Calculated properties

According to HSE06-D3(BJ)//r2SCAN+rVV10 with a ωB97M-V cluster correction, the etch step (*O)2SiF2 + CH2F2(g) → (*O)SiF3 + *OCH2F (CH2F2 breaking the Si-O back bond) on hydroxylated α-quartz SiO₂(0001) (9.7 geminal silanols/nm²) (A_cell = 1.44 nm²) (remark: r2SCAN+rVV10 missed its lab check on barriers; a lower path may exist) has an intrinsic activation barrier (referenced to the adsorbed reactants) of 3.25 eV, a ΔE‡ measured from the separated reactants of 2.93 eV and an Ea,rev of 1.47 eV.